compound, space group, method, result
NaUPd6, P4/mmm, r²SCAN, U 6d contribution to N(E_F) in states per eV per U atom 0.52; U 5f contribution to N(E_F) in states per eV per U atom 1.61; Pd 4d contribution to N(E_F) in states per eV per Pd atom 0.30
Y3ScMg4, P4/mmm, r²SCAN, atomic volume 26.6 A^3/atom
YZn4Ga3, P4/mmm, r²SCAN, Ga 4p orbital occupancy per atom 3.2; DOS-weighted average of E − E_F over occupied Ga 4p states -3.17 eV
ZrNi4Ge2, P4_2/mnm, r²SCAN, Zr 4d orbital occupancy per atom 3.1; DOS-weighted average of E − E_F over occupied Zr 4d states -2.63 eV; Ni 3d orbital occupancy per atom 8.9; DOS-weighted average of E − E_F over occupied Ni 3d states -2.08 eV; Ge 4s orbital occupancy per atom 1.4; DOS-weighted average of E − E_F over occupied Ge 4s states -9.83 eV